AlH2(N(CH3)2) adsorbed on Al-terminated θ-CuAl2(001) was studied in detailed balance with unit sticking on optB88-vdW//rev-vdW-DF2 (remark: the same calculation in rev-vdW-DF2 missed its lab check on binding energies; some starts fell apart, so it may be short-lived), where its log₁₀ of the desorption rate coefficient in s⁻¹ at 200 °C equals -5.6, its log₁₀ of the desorption rate coefficient in s⁻¹ at 300 °C equals -1.5 and its log₁₀ of the desorption rate coefficient in s⁻¹ at 400 °C equals 1.3. Within rev-vdW-DF2, I adatom on Ru(0001) (remark: this method missed its lab check on binding energies) is found to have an adsorption Gibbs free energy ΔG_ads(T, p) at T = 200 °C and p = 10 Pa, harmonic approximation of -2.69 eV, an adsorption Gibbs free energy ΔG_ads(T, p) at T = 300 °C and p = 10 Pa, harmonic approximation of -2.48 eV and an adsorption Gibbs free energy ΔG_ads(T, p) at T = 400 °C and p = 10 Pa, harmonic approximation of -2.27 eV. the reaction W(CH3NCH2)* → W* + CH3NCH2* on W(110) was studied in RPBE//rev-vdW-DF2, where its forward activation barrier from the adsorbed reactant equals 0.49 eV. surface decomposition of AlH₃* to AlH₂* + H* on the Al termination of Al₃Ta(110) was studied in rev-vdW-DF2 (remark: this method missed its lab check; the top lies below the separated reactants or products), where its forward activation barrier from the adsorbed reactant equals 0.55 eV and its E_TS relative to the gas-phase reactant equals -1.60 eV. Within r2SCAN+rVV10, a loss peak (mostly the Si-H stretch of SiH2 bonded to two Si; the higher in wavenumber of 2 such) in the infrared difference spectrum (after less before, reacting groups only, field normal to the surface, 20 cm-1 line width) of the step H* + H* → H2(g) (with both atoms from the first of two neighbouring top atoms that aren't dimerised (SiH-H and SiH-H); each site atom also has an outer H) on Si(001)-(2×1):H surface (slab model with a cell area of 2.4 nm²) (remark: not checked against measurements; this method's intensities are noisy on Si and Ge, and weak ones by twofold or more; the product may have lower forms) is found to have a lost infrared intensity, normalised to one cell and quoted for a single line of matching height of 18 km/mol. Within LC-ωPBE-D3(BJ)/SMD//B3LYP-D4, the splitting of the germanium–hydrogen bond of Ge(SiH₃)₂F–H (a cluster mimicking SiGe) by HF dissolved in water (3 additional explicit H₂O, etchant at 1 mol L⁻¹, alternative pathway (direct, no adduct) rather than the lowest found) (remark: this method missed its lab check; ωB97M-V's barriers for Ge and SiGe are far above those from measured etch rates) is found to have an effective activation Gibbs energy at 25 °C (maximum rise above the lowest preceding minimum, reactants included) of 127.8 kJ mol⁻¹. Oᵢ–B_C in 4H-SiC (minimum-energy configuration at every charge state) was studied in DD-r2SCAN (remark: not checked against measurements), where its lowest eigenvalue of the elastic dipole tensor in charge state +1, with the Fermi level at the VBM (positive for lattice expansion) equals 5.9 eV, its intermediate principal value of the force dipole tensor (elastic dipole, positive for dilation of the crystal) in the +1 charge state, E_F at the valence band top equals 18.3 eV and its P_1 in the +1 charge state for E_F = E_v (elastic dipole principal values ordered P_1 ≥ P_2 ≥ P_3, positive for dilatation of the crystal) equals 29.6 eV. Ge_Hf in HfZrO₄ [Pc, No. 7] (polar orthorhombic phase, Hf and Zr in alternate (001) planes, charge -1, spin 1/2, about C1 symmetry, nucleus: Zr with 7 O at 2.06 to 2.29 Å, 3.45 Å from the atom with the most spin) was studied in DD-PBE0 on HSE06 geometries (remark: this charge is never the stable one), where its Voronoi spin population of the atom equals 0.004 electrons. Within r²SCAN, a Zn atom (bonded to 5 O at 1.97 to 2.39 Å) in a-InGaZnO (In:Ga:Zn = 1:1:4) (pristine, quenched model 4) (remark: such values missed their lab check; a learned potential made the glass) is found to have a ⁶⁷Zn quadrupole coupling constant (C_Q) of 27.9 MHz and an electric-field-gradient (EFG) asymmetry η of 0.65. substitutional Pt at the Co site 2.1 Å below the Al/Co-terminated CoAl(110) surface was studied in BEEF-vdW on rescaled rev-vdW-DF2 geometries (remark: the same calculation in rev-vdW-DF2 missed its lab check on pure metals), where its ΔE for host + Pt(s) → host with Pt replacing one Co + Co(s, ferromagnetic) equals -0.71 eV and its segregation energy relative to the equivalent site 4.1 Å below the surface (negative if this site is favored) equals -0.24 eV. Within LAK on r2SCAN geometries, a Zn atom (neighbours O at 1.97, 1.98, 2.11 and 2.31 Å; H at 1.74 Å; nearest metal Ga at 2.78 Å; 1.74 Å from the defect) at an O vacancy holding one H (charge +1; as H on metal; the missing O was bonded to 1 In and 2 Zn; nearest metals Zn at 1.8 Å, In at 2.2 Å, Zn at 2.9 Å, Ga at 3.1 Å and Ga at 3.2 Å) in low-density amorphous InGaZnO₄ (5.24 g/cm³) (remark: such values missed their lab check; a learned potential made the glass) is found to have a ⁶⁷Zn quadrupole coupling constant (C_Q) of 20.5 MHz and an electric-field-gradient (EFG) asymmetry η of 0.39. Within PBE0-D3(BJ), the gas-phase reaction SiH3(NiPr2) → SiH3(NHiPr) + propene (remark: not checked against measurements) is found to have a ΔH‡ (298 K), one step of 277.8 kJ mol⁻¹ and a single-step entropy of activation, ΔS‡, at 298 K and 1 bar of -3 J/(mol K).